{"formula": "orthorhombic antimony sulfobromide", "sg": "#62", "xc": "r2SCAN+rVV10", "size of the S NMR quadrupolar coupling CQ [MHz]": 10.4, "maximum sulfur nuclear quadrupole resonance (NQR) frequency [MHz]": 5.93, "electric field gradient Vzz at Br [×10²¹ V/m²]": -20.9, "EFG asymmetry parameter η at the Br site": 0.40, "size of the Br NMR quadrupolar coupling CQ [MHz]": 156, "maximum bromine nuclear quadrupole resonance (NQR) frequency [MHz]": 80.1}